Ga vacancy in the interface region of an Al₂O₃ overlayer on Ga-terminated GaAs(001), 3.2 Å into the GaAs from interface 1, the upper cation-terminated (001) face of GaAs against Al₂O₃, site bonded to 4 As
functional: HISS
remark: one site in one model; a metastable level in HSE06; includes a wider rearrangement of the stack; the defect moves or rebonds away from this site; not converged with the cell's size; the same calculation in HSE06 missed its lab check
thermodynamic charge transition level ε(+3/+2) referenced to the GaAs valence band maximum: 0.48 eV
thermodynamic charge transition level ε(+2/+1) referenced to the GaAs valence band maximum: 0.36 eV
thermodynamic charge transition level ε(+1/0) referenced to the GaAs valence band maximum: 1.46 eV